Q: What does r2SCAN give for Ga on N's site in wurtzite GaN [P63mc] (net spin 0 μB at charge +4 and 1 μB at charge +3) (remark: one charge is never the lowest (negative U); such barriers missed their lab check, and real ones can be far lower)?
A: The Marcus barrier for conduction-band electron capture by the +4 charge state is 0.67 eV, the classical barrier for hole capture at charge state +3 (configuration-coordinate diagram) is 0.02 eV and the Marcus barrier for hole capture in charge state +3 is 0.02 eV.

Q: What does HSE06 give for C substituting for O (CO) in β-Ga2O3 [No. 12] (O site with 3 Ga ligands, mean bond length 1.91 Å, net spin moment 0 μB when the charge is +4 and 1 μB when it is +3, metastable geometry at charge +4) (remark: it has rearranged away from the named sites; one charge is never the lowest (negative U); an unsure charge correction; such barriers missed their lab check, and real ones can be far lower)?
A: The Marcus barrier for conduction-band electron capture by the +4 charge state is 0.03 eV.

Task: estimate the HSE06 result for Mn on Si's site in diamond cubic Si [Fd-3m] (net spin 2 μB at charge +1 and 3 μB at charge 0) (remark: may be a broken-symmetry spin state; such barriers missed their lab check, and real ones can be far lower).
Answer: Marcus barrier for conduction-band electron capture by the +1 charge state 1.38 eV and Marcus barrier for hole capture in charge state 0 0.06 eV

Task: estimate the DD-r2SCAN result for S substituting for O (SO) in Mg1 O1 [No. 225] (N↑ − N↓ equivalent to 1 μB at q = +1 and 0 μB at q = 0) (remark: such barriers missed their lab check, and real ones can be far lower).
Answer: Marcus barrier for hole capture in charge state 0 0.04 eV

Q: What does HSE06 give for a Ga vacancy (VGa) in Ga1 In1 O4 Zn1 [No. 10] (cation-ordered cell, M = 0 μB at charge -1, M = 1 μB at charge -2, metastable structure in charge state -1) (remark: one charge is never the lowest (negative U); the same atoms are lower as another defect; a lower electronic state was found; other motions may carry the capture; the carrier changes its orbital on the way; such barriers missed their lab check, and real ones can be far lower)?
A: The Marcus barrier for conduction-band electron capture by the -1 charge state is 1.58 eV.

Q: What does r2SCAN give for H in an interstitial position (H_i) in zinc-blende Si0.5Ge0.5 [No. 216] (ordered compound, not a random alloy, M_tot(q = +1) = 0 μB, M_tot(q = 0) = 1 μB, q = 0 in a local, not global, energy minimum) (remark: one charge is never the lowest (negative U); such barriers missed their lab check, and real ones can be far lower)?
A: The Marcus barrier for conduction-band electron capture by the +1 charge state is 0.13 eV, the classical barrier for hole capture at charge state 0 (configuration-coordinate diagram) is 1.14 eV and the Marcus barrier for hole capture in charge state 0 is 1.37 eV.

Task: estimate the r2SCAN result for Na substituting for Hf (NaHf) in monoclinic HfO2 [No. 14] (overall spin moment 1 μB when the defect charge is 0, 0 μB when it is -1, metastable arrangement when it is 0) (remark: from an extrapolated curve; such barriers missed their lab check, and real ones can be far lower).
Answer: Marcus barrier for conduction-band electron capture by the 0 charge state 2.22 eV

Q: What does r2SCAN give for Cu substituting for Si (CuSi) in 4H-SiC (h configuration on the Si sublattice, M(q = -1) = 2 μ_B, M(q = -2) = 1 μ_B) (remark: such barriers missed their lab check, and real ones can be far lower)?
A: The Marcus barrier for conduction-band electron capture by the -1 charge state is 0.52 eV and the Marcus barrier for hole capture in charge state -2 is 1.93 eV.